Calculated properties

formula  symmetry  system  functional  remark  result
gas-phase reaction Si(CH3)3(N(CH3)2) + B(OH)(OSiH3)2 → Si(CH3)3(OB(OSiH3)2) + HN(CH3)2  -  second reactant: a molecular model of boron's hydroxyl; surface modeled: silica  PW6B95-D3(BJ)//ωB97X-D3(BJ)  not checked against measurements  ΔH of reaction at 298 K -62.3 kJ mol⁻¹
Si-N bond breaking by aqueous NH₄⁺/HF₂⁻ etchant in the Si nitride model cluster Si(NH₂)₂F-NHSiH₃  -  3 additional explicit water molecules, 1 M preassociated etchant, associative pathway  r2SCAN-D4/SMD//B3LYP-D4  this method missed its lab check  free energy of the product complex with respect to the isolated reactants at 25 °C -110.3 kJ mol⁻¹
Ca3Au  Pnma  r2SCAN structure, axes c < a < b  DFT (PBEsol)  -  areal ballistic conductance for transport normal to the (001) plane 0.316 ×10¹⁵ S/m²; areal ballistic conductance for transport normal to the (100) plane 0.280 ×10¹⁵ S/m²; areal ballistic conductance for transport normal to the (010) plane 0.342 ×10¹⁵ S/m²; areal ballistic conductance for transport normal to the (110) plane 0.319 ×10¹⁵ S/m²; areal ballistic conductance for transport normal to the (101) plane 0.289 ×10¹⁵ S/m²; areal ballistic conductance for transport normal to the (011) plane 0.329 ×10¹⁵ S/m²
rhombohedral NiF₃ (nickel(III) fluoride)  R3̄, #148  -  rev-vdW-DF2  open d shells are described poorly without a U  maximum phonon frequency without LO-TO splitting 566 cm^-1; ZPE 0.058 eV atom⁻¹; vibrational contribution to the molar entropy at 298 K, per mole of formula units 80.7 J/(mol K)
orthorhombic NiSi (nickel monosilicide)  Pnma, #62  randomly distributed Ni vacancies, Ni-site fraction 12%, overall site fraction 6.2/100  r2SCAN on PBEsol geometries  a cell changed shape, which a film might not allow  approximate percentage of the projected density of states at E_F on Ni atoms 77 %; approximate percentage of the projected density of states at E_F on Si atoms 23 %
a-HfO₂ with an OH site density of 6.7 sites/nm²  -  reaction O-H* + Hf(NMe2)4 → O-Hf(NMe2)3* + HNMe2 (Hf(NMe2)4 = tetrakis(dimethylamido)hafnium) at a full inhibitor layer of 2,2,6,6-tetramethyl-3,5-heptanedione (enol) (bound by Hthd + OH* → C11H19O2* + H2O; 1.7 per nm²), 1.19 nm² slab cell, gas phase at 10 Pa  transition-state theory on r2SCAN+rVV10  not checked against measurements; a surface atom is drawn up, over an unknown barrier; an unconfirmed saddle; one patch of a glass that a learned potential made; with estimated vibrations  activation energy for reaction out of the adsorbed state from the Arrhenius equation at 250 °C 1.83 eV; log10(A / s⁻¹) for the reaction from the adsorbed state at 250 °C 9.9; log10 of the first-order rate constant for reaction of the adsorbed species, in s⁻¹, at 250 °C -7.7; log10(k_−1/s⁻¹) for the reverse step at 250 °C 9.2; log10 of the fraction of impinging molecules that react at 250 °C -21.6
clean GaAs(001)-c(4×4)α  -  reaction Al(CH3)3(g) → Al(CH3)2* + CH3* (dissociative adsorption; Al(CH3)2 goes to the As atom and CH3 to the Ga atom) at the two atoms of one dimer (bare Ga and bare As), the dimer is the middle one of its block, 1.28 nm² cell  RPBE//r2SCAN+rVV10  r2SCAN+rVV10 missed its lab check on barriers  activation energy from the adsorbed state 0.02 eV; energy of the transition state above the separated reactants 0.07 eV; reverse activation energy 0.32 eV; overall energy barrier (largest rise from any state to a later one) 0.07 eV
low-density a-InGaZnO₄ (ρ = 5.24 g/cm³)  -  O atom (of those within 4 Å) whose 1s level changes most at an O vacancy (charge 0)  r2SCAN with a full core hole  such values missed their lab check; a learned potential made the glass; some sites include a lasting rearrangement of the glass  O K-edge XAS leading-edge position at a cross section of 0.25 Mb, averaged across 17 absorbing sites, with 1 eV broadening and energies calibrated to the measured ZnO peak 531.80 eV; O K-edge XAS leading-edge position at a cross section of 0.25 Mb, minimum over 17 absorbing sites, with 1 eV broadening and energies calibrated to the measured ZnO peak 530.51 eV; maximum O K-edge absorption onset over 17 sites (cross-section threshold 0.25 Mb, 1 eV broadening, calibrated to the measured ZnO peak) 532.40 eV; O K-edge NEXAFS onset scatter (1σ, N = 17 sites) 0.54 eV; site-averaged oxygen K-edge X-ray absorption onset for the 4 atoms bound to 1 indium and 2 gallium (taken at 0.25 Mb after 1 eV broadening and calibration to the experimental peak of ZnO) 531.96 eV; site-averaged O K-edge XANES onset energy (3 sites with 1 In, 1 Ga, and 1 Zn nearest neighbors, 0.25 Mb cross-section criterion, 1 eV broadening, energy scale aligned with the measured ZnO peak) 531.64 eV